Calculated properties

Task: estimate the r2SCAN result for LaRhCuGaSn [P4/nmm].
Answer: La-5d N(E$_F$) per eV per La atom 0.59, La-4f N(E$_F$) per eV per La atom 0.085, Rh-4d N(E$_F$) per eV per Rh atom 0.51, Cu-3d N(E$_F$) per eV per Cu atom 0.089, Ga-4s N(E$_F$) per eV per Ga atom 0.034 and Ga-4p N(E$_F$) per eV per Ga atom 0.38

Task: estimate the r2SCAN result for Ca$_2$PdPtZn [No. 44].
Answer: Ca-3d N(E$_F$) per eV per Ca atom 0.33, Pd-4d N(E$_F$) per eV per Pd atom 0.11, Pt-5d N(E$_F$) per eV per Pt atom 0.14 and Zn-3d N(E$_F$) per eV per Zn atom 0.008

Task: estimate the r2SCAN result for SrPd$_2$Zn$_3$ [No. 191].
Answer: Sr-4d N(E$_F$) per eV per Sr atom 0.64, Pd-4d N(E$_F$) per eV per Pd atom 0.18 and Zn-3d N(E$_F$) per eV per Zn atom 0.009

Task: estimate the r2SCAN result for CoRuIr$_3$ [No. 12].
Answer: Co-3d N(E$_F$) per eV per Co atom 0.94, Ru-4d N(E$_F$) per eV per Ru atom 0.95 and Ir-5d N(E$_F$) per eV per Ir atom 0.73

Task: estimate the r2SCAN result for Zr$_2$RhIn [No. 123].
Answer: Zr-4d N(E$_F$) per eV per Zr atom 1.00, Rh-4d N(E$_F$) per eV per Rh atom 0.49, In-5s N(E$_F$) per eV per In atom 0.025 and In-5p N(E$_F$) per eV per In atom 0.22

Q: What does r2SCAN give for TiZn$_5$ [No. 65]?
A: The Ti-3d N(E$_F$) per eV per Ti atom is 1.50 and the Zn-3d N(E$_F$) per eV per Zn atom is 0.011.

Q: What does r2SCAN give for Sc$_2$Ti$_3$TaN$_6$ [No. 12]?
A: The Sc-3d N(E$_F$) per eV per Sc atom is 0.20, the Ti-3d N(E$_F$) per eV per Ti atom is 0.75, the Ta-5d N(E$_F$) per eV per Ta atom is 0.44 and the N-2p N(E$_F$) per eV per N atom is 0.089.

Q: What does r2SCAN give for Sc$_8$CP$_3$S$_3$ [No. 166]?
A: The Sc-3d N(E$_F$) per eV per Sc atom is 0.78, the C-2p N(E$_F$) per eV per C atom is 0.030, the P-3p N(E$_F$) per eV per P atom is 0.077 and the S-3p N(E$_F$) per eV per S atom is 0.064.

Task: estimate the r2SCAN result for Fe$_3$Rh$_2$ [No. 123].
Answer: Fe-3d N(E$_F$) per eV per Fe atom 0.63 and Rh-4d N(E$_F$) per eV per Rh atom 0.20

Task: estimate the r2SCAN result for Sr$_2$MgCu$_3$Ge$_4$ [No. 115].
Answer: Sr-4d N(E$_F$) per eV per Sr atom 0.30, Cu-3d N(E$_F$) per eV per Cu atom 0.16, Ge-4s N(E$_F$) per eV per Ge atom 0.047 and Ge-4p N(E$_F$) per eV per Ge atom 0.59

Task: estimate the r2SCAN result for Mg$_2$Cu$_3$P [No. 194].
Answer: Cu-3d N(E$_F$) per eV per Cu atom 0.053 and P-3p N(E$_F$) per eV per P atom 0.17

Task: estimate the r2SCAN result for Ta$_6$W$_5$Al [No. 71].
Answer: Ta-5d N(E$_F$) per eV per Ta atom 0.49, W-5d N(E$_F$) per eV per W atom 0.56 and Al-3p N(E$_F$) per eV per Al atom 0.29

Q: What does r2SCAN give for Y$_3$Rh$_2$Ge$_3$ [No. 63]?
A: The Y-4d N(E$_F$) per eV per Y atom is 0.41, the Rh-4d N(E$_F$) per eV per Rh atom is 0.48, the Ge-4s N(E$_F$) per eV per Ge atom is 0.015 and the Ge-4p N(E$_F$) per eV per Ge atom is 0.30.

Q: What does r2SCAN give for FePd$_6$Au$_3$ [No. 11]?
A: The Fe-3d N(E$_F$) per eV per Fe atom is 0.59, the Pd-4d N(E$_F$) per eV per Pd atom is 0.52 and the Au-5d N(E$_F$) per eV per Au atom is 0.17.

Q: What does r2SCAN give for Ta3Rh4Pd [Pmma]?
A: The Ta-5d N(E$_F$) per eV per Ta atom is 0.75, the Rh-4d N(E$_F$) per eV per Rh atom is 0.56 and the Pd-4d N(E$_F$) per eV per Pd atom is 0.42.

Task: estimate the r2SCAN result for Ag$_3$Cu$_2$Se$_4$ [No. 2].
Answer: Ag-4d N(E$_F$) per eV per Ag atom 0.18, Cu-3d N(E$_F$) per eV per Cu atom 0.54 and Se-4p N(E$_F$) per eV per Se atom 0.85

Task: estimate the r2SCAN result for CrTiN$_2$ [No. 166].
Answer: Cr-3d N(E$_F$) per eV per Cr atom 0.20, Ti-3d N(E$_F$) per eV per Ti atom 0.68 and N-2p N(E$_F$) per eV per N atom 0.060

Task: estimate the r2SCAN result for Y$_4$Ni$_6$Al$_{23}$ [No. 12].
Answer: Y-4d N(E$_F$) per eV per Y atom 0.42, Ni-3d N(E$_F$) per eV per Ni atom 0.19 and Al-3p N(E$_F$) per eV per Al atom 0.17

Task: estimate the r2SCAN result for HfIrAl [No. 63].
Answer: Hf-5d N(E$_F$) per eV per Hf atom 0.50, Ir-5d N(E$_F$) per eV per Ir atom 0.30 and Al-3p N(E$_F$) per eV per Al atom 0.32

Q: What does r2SCAN give for YIr$_2$In$_5$ [No. 71]?
A: The Y-4d N(E$_F$) per eV per Y atom is 0.30, the Ir-5d N(E$_F$) per eV per Ir atom is 0.40, the In-5s N(E$_F$) per eV per In atom is 0.036 and the In-5p N(E$_F$) per eV per In atom is 0.26.

Q: What does r2SCAN give for ScZr$_3$Zn$_6$ [No. 11]?
A: The Sc-3d N(E$_F$) per eV per Sc atom is 0.86, the Zr-4d N(E$_F$) per eV per Zr atom is 1.07 and the Zn-3d N(E$_F$) per eV per Zn atom is 0.014.

Q: What does r2SCAN give for Ti$_2$V$_5$W$_5$ [No. 156]?
A: The Ti-3d N(E$_F$) per eV per Ti atom is 0.73, the V-3d N(E$_F$) per eV per V atom is 0.90 and the W-5d N(E$_F$) per eV per W atom is 0.42.

Task: estimate the r2SCAN result for Au5Sb [C2/m].
Answer: Au-5d N(E$_F$) per eV per Au atom 0.11, Sb-5s N(E$_F$) per eV per Sb atom 0.069 and Sb-5p N(E$_F$) per eV per Sb atom 0.65

Task: estimate the r2SCAN result for LaHfCo$_6$B$_4$ [No. 47].
Answer: La-5d N(E$_F$) per eV per La atom 0.11, La-4f N(E$_F$) per eV per La atom 0.029, Hf-5d N(E$_F$) per eV per Hf atom 0.57, Co-3d N(E$_F$) per eV per Co atom 0.22 and B-2p N(E$_F$) per eV per B atom 0.083

Task: estimate the r2SCAN result for TaNbAuC [No. 160].
Answer: Ta-5d N(E$_F$) per eV per Ta atom 0.87, Nb-4d N(E$_F$) per eV per Nb atom 1.05, Au-5d N(E$_F$) per eV per Au atom 0.21 and C-2p N(E$_F$) per eV per C atom 0.12

Task: estimate the r2SCAN result for CaLaNi$_2$Ga$_4$ [No. 38].
Answer: Ca-3d N(E$_F$) per eV per Ca atom 0.33, La-5d N(E$_F$) per eV per La atom 0.88, La-4f N(E$_F$) per eV per La atom 0.069, Ni-3d N(E$_F$) per eV per Ni atom 0.41, Ga-4s N(E$_F$) per eV per Ga atom 0.043 and Ga-4p N(E$_F$) per eV per Ga atom 0.40

Task: estimate the r2SCAN result for V$_2$CrRh$_5$ [No. 55].
Answer: V-3d N(E$_F$) per eV per V atom 0.77, Cr-3d N(E$_F$) per eV per Cr atom 0.49 and Rh-4d N(E$_F$) per eV per Rh atom 0.36

Q: What does r2SCAN give for BaIr$_2$P$_2$ [No. 15]?
A: The Ba-5d N(E$_F$) per eV per Ba atom is 0.22, the Ir-5d N(E$_F$) per eV per Ir atom is 0.29 and the P-3p N(E$_F$) per eV per P atom is 0.15.

Task: estimate the r2SCAN result for LiY$_2$Ir [No. 225].
Answer: Y-4d N(E$_F$) per eV per Y atom 0.65 and Ir-5d N(E$_F$) per eV per Ir atom 0.15

Q: What does r2SCAN give for Sr$_6$InRu$_2$O$_{12}$ [No. 12]?
A: The Sr-4d N(E$_F$) per eV per Sr atom is 0.040, the In-5s N(E$_F$) per eV per In atom is 0.00, the In-5p N(E$_F$) per eV per In atom is 0.010, the Ru-4d N(E$_F$) per eV per Ru atom is 1.44 and the O-2p N(E$_F$) per eV per O atom is 0.11.

Task: estimate the r2SCAN+rVV10 result for SrCa$_2$ZnN [No. 123].
Answer: Sr-4d N(E$_F$) per eV per Sr atom 0.041, Ca-3d N(E$_F$) per eV per Ca atom 0.054, Zn-3d N(E$_F$) per eV per Zn atom 0.00 and N-2p N(E$_F$) per eV per N atom 0.020

Q: What does r2SCAN give for Sr2AgSn3 [Pmm2]?
A: The Sr-4d N(E$_F$) per eV per Sr atom is 0.35, the Ag-4d N(E$_F$) per eV per Ag atom is 0.046, the Sn-5s N(E$_F$) per eV per Sn atom is 0.037 and the Sn-5p N(E$_F$) per eV per Sn atom is 0.36.